| formula | space group | case | method | remark | result |
|---|---|---|---|---|---|
| high-temperature hexagonal BaAl2O4 | - | +5.4% shear strain between [1-100] and [0001] | DFT (r2SCAN) | - | elastic strain energy 4.260 meV atom⁻¹; shear component of the stress tensor 1.819 GPa |
| WPtCu | P4/nmm | +2% biaxial strain in the (110) plane | MACE-MPA-0 (machine-learned potential) | - | elastic strain energy 7.874 meV atom⁻¹; mean in-plane stress σ∥ (positive = tensile) 4.051 GPa |
| BeTe (beryllium telluride) | F-43m | +2.25% shear strain between [110] and [001] | PET-OMAD-S (machine-learned potential) | - | elastic strain energy 1.656 meV atom⁻¹; shear component of the stress tensor 1.083 GPa |
| CdO (cadmium oxide) | I4/m | +1.2% uniaxial strain along [100] | DFT (r2SCAN) | - | elastic strain energy 0.364 meV atom⁻¹; applied uniaxial stress (σ > 0 for tension) 0.531 GPa |
| ordered SrS0.5Se0.5 | P4/mmm | -2.25% biaxial strain in the (110) plane, other dimensions held | PET-OMat-S+D3(BJ) (machine-learned potential) | - | elastic strain energy 12.59 meV atom⁻¹; mean in-plane stress σ∥ (positive = tensile) -3.391 GPa |
| In6NP2As3 | P3m1 | +2% biaxial strain in the (0001) plane, other dimensions held | DFT (r2SCAN) | - | elastic strain energy 9.366 meV atom⁻¹; mean in-plane stress σ∥ (positive = tensile) 2.832 GPa |
| ordered Mg0.75Zn0.25O | Pmmm | -1% uniaxial strain along [010] | DFT (PBEsol) | - | elastic strain energy 0.784 meV atom⁻¹; applied uniaxial stress (σ > 0 for tension) -2.379 GPa |
| InAl3P2As2 | Amm2 | +3.6% uniaxial strain along [100] | DFT (LDA) | - | elastic strain energy 9.153 meV atom⁻¹; applied uniaxial stress (σ > 0 for tension) 3.625 GPa |
| ZrSn2S2Se4 | P3m1 | -2.4% uniaxial strain along [0001] | r²SCAN+D3(BJ) | - | elastic strain energy 1.499 meV atom⁻¹; applied uniaxial stress (σ > 0 for tension) -0.829 GPa |
| hcp Ru | - | +1.5% uniaxial strain along [0001] | N12 | doubtful | elastic strain energy 4.670 meV atom⁻¹ |
| InS (indium sulfide) | Pnnm | -0.5% biaxial strain in the (100) plane | DFT (r2SCAN) | - | elastic strain energy 0.242 meV atom⁻¹; mean in-plane stress σ∥ (positive = tensile) -0.311 GPa |
| Mg2Si | Fm-3m | +1% biaxial strain in the (111) plane | DFT (PBEsol) | - | elastic strain energy 1.693 meV atom⁻¹; mean in-plane stress σ∥ (positive = tensile) 1.266 GPa |
| Cs2PdH4 | P42/mnm | +3.6% uniaxial strain along [001], other dimensions held | optB88-vdW | - | elastic strain energy 1.812 meV atom⁻¹; applied uniaxial stress (σ > 0 for tension) 0.670 GPa |
| γ′-Ni3Al | - | +1.2% biaxial strain in the (110) plane | EAM (force field) | - | elastic strain energy 3.630 meV atom⁻¹; mean in-plane stress σ∥ (positive = tensile) 4.369 GPa |
| PdPtSn2S8 (palladium platinum tin sulfide) | P-1 | +2.4% biaxial strain in the (100) plane | rVV10 | - | elastic strain energy 11.69 meV atom⁻¹; mean in-plane stress σ∥ (positive = tensile) 3.535 GPa |
| WO3 | P-421m | +1.5% biaxial strain in the (001) plane | DFT (PBEsol) | - | elastic strain energy 2.976 meV atom⁻¹; mean in-plane stress σ∥ (positive = tensile) 1.955 GPa |
| ZrSSe | P3m1 | +3% biaxial strain in the (0001) plane | r²SCAN+D3(BJ) | - | elastic strain energy 19.14 meV atom⁻¹; mean in-plane stress σ∥ (positive = tensile) 4.105 GPa |
| NaGeCl3 | R3c | +1.5% biaxial strain in the (0001) plane | DFT (PBEsol) | - | elastic strain energy 0.700 meV atom⁻¹; mean in-plane stress σ∥ (positive = tensile) 0.273 GPa |
| ScVO4 (scandium vanadium oxide) | P2/c | -2.4% uniaxial strain along [010], other dimensions held | DFT (PBEsol) | - | elastic strain energy 3.755 meV atom⁻¹; applied uniaxial stress (σ > 0 for tension) -5.266 GPa |
| TiIr7 | Fm-3m | -1% biaxial strain in the (001) plane | PET-OMat-S (machine-learned potential) | - | elastic strain energy 5.073 meV atom⁻¹; mean in-plane stress σ∥ (positive = tensile) -5.677 GPa |
| In-Sn compound InSn | P4/mmm | -2% uniaxial strain along [100] | DFT (PBEsol) | doubtful: the k-mesh, or the interpolation on it, may be too coarse | elastic strain energy 2.786 meV atom⁻¹; applied uniaxial stress (σ > 0 for tension) -1.773 GPa |
| beta-NaFeO2-type ZnGeN2 | - | +1.5% biaxial strain in the (001) plane | SOGGA11 | - | elastic strain energy 5.557 meV atom⁻¹; mean in-plane stress σ∥ (positive = tensile) 5.410 GPa |
| beta-cristobalite SiO2 | I-42d | +4.5% biaxial strain in the (110) plane | DFT (r2SCAN) | - | elastic strain energy 16.68 meV atom⁻¹; mean in-plane stress σ∥ (positive = tensile) 3.814 GPa |
| CaGe2O5 | P-1 | +2% biaxial strain in the (100) plane | hybrid DFT (HSE06) | doubtful: two programs disagree under PBEsol | elastic strain energy 8.392 meV atom⁻¹ |
| scheelite-type YVO4 | I4_1/a | -1% uniaxial strain along [001] | PET-OMat-S (machine-learned potential) | - | elastic strain energy 0.549 meV atom⁻¹; applied uniaxial stress (σ > 0 for tension) -1.450 GPa |
| Zr3S2Se4 | R3 | -1% uniaxial strain along [0001] | PET-OMat-S+D3(BJ) (machine-learned potential) | - | elastic strain energy 0.433 meV atom⁻¹; applied uniaxial stress (σ > 0 for tension) -0.578 GPa |
| ordered In2Se2.5S0.5 | Cm | -2.4% uniaxial strain along [010] | r²SCAN+D3(BJ) | - | elastic strain energy 4.283 meV atom⁻¹; applied uniaxial stress (σ > 0 for tension) -2.293 GPa |
| BaSnF6 (barium tin fluoride) | Fm-3m | -0.8% biaxial strain in the (001) plane | DFT (r2SCAN) | - | elastic strain energy 1.166 meV atom⁻¹; mean in-plane stress σ∥ (positive = tensile) -1.019 GPa |
| MgZn5S3Se3 | P3m1 | +2.4% biaxial strain in the (0001) plane | DFT (r2SCAN) | - | elastic strain energy 10.08 meV atom⁻¹; mean in-plane stress σ∥ (positive = tensile) 2.999 GPa |
| MgCd2ZnO4 (magnesium cadmium zinc oxide) | R3m | +1.8% shear strain between [0001] and [11-20] | MACE-MPA-0 (machine-learned potential) | - | elastic strain energy 0.241 meV atom⁻¹; shear component of the stress tensor 0.295 GPa |
| LaIrAs (lanthanum iridium arsenide) | I4_1md | -1% biaxial strain in the (100) plane | PET-MAD-S 1.6 (machine-learned potential) | - | elastic strain energy 2.312 meV atom⁻¹; mean in-plane stress σ∥ (positive = tensile) -1.687 GPa |
| Ba2LaTaO6 (barium lanthanum tantalum oxide) | R-3 | -1.2% biaxial strain in the (10-10) plane | DFT (PBEsol) | - | elastic strain energy 1.762 meV atom⁻¹; mean in-plane stress σ∥ (positive = tensile) -1.826 GPa |